Calculated properties

At the r2SCAN+rVV10 level, a free-standing (001) film of 6 cation layers cut from polar orthorhombic (Pca21) Hf0.5Zr0.5O2 (polar axis c, Hf and Zr in alternate planes, with 1 × (O replaced by N on the positive face and O replaced by F on the negative face) per 26 Å² cell) (remark: not checked against measurements) shows an effective coordination number in cation layer 1 (counted from the polarization's positive face) of 5.0, an effective coordination number in cation layer 2 (counted from the polarization's positive face) of 6.7, an effective coordination number in cation layer 3 (counted from the polarization's positive face) of 6.7, an effective coordination number in cation layer 4 (counted from the polarization's positive face) of 6.8, an effective coordination number in cation layer 5 (counted from the polarization's positive face) of 6.7 and an effective coordination number in cation layer 6 (counted from the polarization's positive face) of 5.8. At the r2SCAN+rVV10 level, a freestanding HfO2 membrane with (101) faces and 5 cation layers, derived from the tetragonal P42/nmc polymorph (Miller indices refer to a 3.6 × 3.6 × 5.2 Å cell, 4 O per 45 Å² cell on each surface replaced by 2 F each) (remark: not checked against measurements; it may have no barrier to the lower form; only metastable) shows an effective coordination number in cation layer 1 (counted from the surface, mean of both faces) of 6.5, an effective coordination number in cation layer 2 (counted from the surface, mean of both faces) of 6.0 and an effective coordination number in cation layer 3 (counted from the surface, mean of both faces) of 6.5. According to r2SCAN+rVV10, a slab model of the orthorhombic Pca21 ZrO2 (101) surface (free-standing, 8 cation layers) (c is the polar axis, positive surface N-doped and negative surface F-doped, each on 1 of its O sites per 37 Å² cell) (remark: not checked against measurements) has an effective coordination number in cation layer 1 (counted from the polarization's positive face) of 5.2, an effective coordination number in cation layer 2 (counted from the polarization's positive face) of 6.4, an effective coordination number in cation layer 3 (counted from the polarization's positive face) of 6.8, an effective coordination number in cation layer 4 (counted from the polarization's positive face) of 6.8, an effective coordination number in cation layer 5 (counted from the polarization's positive face) of 6.6 and an effective coordination number in cation layer 6 (counted from the polarization's positive face) of 6.7.